We ran DFT (r2SCAN) on the 24 Ga atoms in a-InGaZnO₄ model prepared by cooling at 270 K/ps (defect-free, quenched sample 5) (remark: such values missed their lab check; a learned potential made the glass) and found that its mean size of the quadrupole coupling C_Q of ⁷¹Ga (over all) is 19.1 MHz, its mean size of the quadrupole coupling C_Q of ⁷¹Ga (over the 16 bonded to 4 O) is 18.4 MHz and its mean size of the quadrupole coupling C_Q of ⁷¹Ga (over the 8 bonded to 5 O) is 20.6 MHz.
We ran LAK on r2SCAN geometries on the 16 Ga atoms in amorphous mixed oxide of indium, gallium and zinc in the atomic proportions 4:2:3 (defect-free, quenched sample 2) (remark: such values missed their lab check; a learned potential made the glass) and found that its mean size of the quadrupole coupling C_Q of ⁷¹Ga (over all) is 15.4 MHz, its mean size of the quadrupole coupling C_Q of ⁷¹Ga (over the 12 bonded to 4 O) is 14.9 MHz and its mean size of the quadrupole coupling C_Q of ⁷¹Ga (over the 4 bonded to 5 O) is 17.2 MHz.
When the 18 Ga atoms in amorphous mixed oxide of indium, gallium and zinc in the atomic proportions 1:1:2 (defect-free, quenched sample 4) is calculated with r2SCAN with semicore states (remark: such values missed their lab check; a learned potential made the glass), the mean size of the quadrupole coupling C_Q of ⁷¹Ga (over all) is 16.5 MHz, the mean size of the quadrupole coupling C_Q of ⁷¹Ga (over the 15 bonded to 4 O) is 16.4 MHz and the mean size of the quadrupole coupling C_Q of ⁷¹Ga (over the 3 bonded to 5 O) is 17.2 MHz.
We ran r2SCAN with semicore states on the 24 Ga atoms in amorphous In-Ga oxide (In:Ga = 2:1) (defect-free, quenched sample 1) (remark: such values missed their lab check; a learned potential made the glass) and found that its mean size of the quadrupole coupling C_Q of ⁷¹Ga (over all) is 19.8 MHz, its mean size of the quadrupole coupling C_Q of ⁷¹Ga (over the 15 bonded to 4 O) is 19.9 MHz and its mean size of the quadrupole coupling C_Q of ⁷¹Ga (over the 9 bonded to 5 O) is 19.7 MHz.
We ran LAK on r2SCAN geometries on the 12 Ga atoms in amorphous mixed oxide of indium, gallium and zinc in the atomic proportions 3:1:2 (defect-free, quenched sample 1) (remark: such values missed their lab check; a learned potential made the glass) and found that its mean size of the quadrupole coupling C_Q of ⁷¹Ga (over all) is 15.3 MHz, its mean size of the quadrupole coupling C_Q of ⁷¹Ga (over the 9 bonded to 4 O) is 14.6 MHz and its mean size of the quadrupole coupling C_Q of ⁷¹Ga (over the 3 bonded to 5 O) is 17.2 MHz.
When the 72 Ga atoms in amorphous Ga2O3 (defect-free, quenched sample 1) is calculated with r2SCAN with semicore states (remark: such values missed their lab check; a learned potential made the glass), the mean size of the quadrupole coupling C_Q of ⁷¹Ga (over all) is 17.5 MHz, the mean size of the quadrupole coupling C_Q of ⁷¹Ga (over the 33 bonded to 4 O) is 18.4 MHz, the mean size of the quadrupole coupling C_Q of ⁷¹Ga (over the 34 bonded to 5 O) is 16.9 MHz and the mean size of the quadrupole coupling C_Q of ⁷¹Ga (over the 5 bonded to 6 O) is 15.2 MHz.
When the 18 Ga atoms in amorphous mixed oxide of indium, gallium and zinc in the atomic proportions 2:1:1 (defect-free, quenched sample 6) is calculated with HSE06 on r2SCAN geometries (remark: such values missed their lab check; a learned potential made the glass), the mean size of the quadrupole coupling C_Q of ⁷¹Ga (over all) is 17.6 MHz, the mean size of the quadrupole coupling C_Q of ⁷¹Ga (over the 13 bonded to 4 O) is 18.1 MHz and the mean size of the quadrupole coupling C_Q of ⁷¹Ga (over the 5 bonded to 5 O) is 16.2 MHz.
We ran r2SCAN with semicore states on the 36 Ga atoms in amorphous mixed oxide of indium, gallium and zinc in the atomic proportions 1:3:2 (defect-free, quenched sample 5) (remark: such values missed their lab check; a learned potential made the glass) and found that its mean size of the quadrupole coupling C_Q of ⁷¹Ga (over all) is 16.2 MHz, its mean size of the quadrupole coupling C_Q of ⁷¹Ga (over the 28 bonded to 4 O) is 16.9 MHz and its mean size of the quadrupole coupling C_Q of ⁷¹Ga (over the 7 bonded to 5 O) is 14.3 MHz.
When the 14 Ga atoms in amorphous mixed oxide of indium, gallium and zinc in the atomic proportions 3:1:1 (defect-free, quenched sample 3) is calculated with r2SCAN with semicore states (remark: such values missed their lab check; a learned potential made the glass), the mean size of the quadrupole coupling C_Q of ⁷¹Ga (over all) is 18.2 MHz and the mean size of the quadrupole coupling C_Q of ⁷¹Ga (over the 12 bonded to 4 O) is 18.8 MHz.
We ran r2SCAN with semicore states on the 21 Ga atoms in amorphous mixed oxide of indium, gallium and zinc in the atomic proportions 1:3:6 (defect-free, quenched sample 2) (remark: such values missed their lab check; a learned potential made the glass) and found that its mean size of the quadrupole coupling C_Q of ⁷¹Ga (over all) is 19.6 MHz, its mean size of the quadrupole coupling C_Q of ⁷¹Ga (over the 16 bonded to 4 O) is 19.3 MHz and its mean size of the quadrupole coupling C_Q of ⁷¹Ga (over the 5 bonded to 5 O) is 20.6 MHz.
When the 6 Ga atoms in amorphous mixed oxide of indium, gallium and zinc in the atomic proportions 10:1:1 (defect-free, quenched sample 4) is calculated with HSE06 on r2SCAN geometries (remark: such values missed their lab check; a learned potential made the glass), the mean size of the quadrupole coupling C_Q of ⁷¹Ga (over all) is 13.3 MHz and the mean size of the quadrupole coupling C_Q of ⁷¹Ga (over the 5 bonded to 4 O) is 13.6 MHz.
When the 12 Ga atoms in non-crystalline Ga-Zn oxide of metal composition Ga:Zn = 1:5 (defect-free, quenched sample 2) is calculated with HSE06 on r2SCAN geometries (remark: such values missed their lab check; a learned potential made the glass), the mean size of the quadrupole coupling C_Q of ⁷¹Ga (over all) is 18.6 MHz.